Simulation summary

* monoclinic zirconium(IV) oxide, germanium dopant on a zirconium site next to a carbon dopant on an oxygen site, charge +1, spin 1/2, on the O site with 4 Zr at a mean 2.21 Å, about C1 symmetry, nucleus: O with 3 Zr at 2.09 to 2.22 Å, 2.83 Å from the atom with the most spin: DD-PBE0 on HSE06 geometries (remark: this charge is never the stable one) Fermi contact hyperfine coupling a<sub>iso</sub> of ¹⁷O -5.19 MHz, electron–nuclear dipolar coupling constant T for ¹⁷O (A∥ = A<sub>iso</sub> + 2T) -1.39 MHz, nuclear quadrupole coupling constant of ¹⁷O 0.86 MHz, Voronoi spin population of the atom 0.009 electrons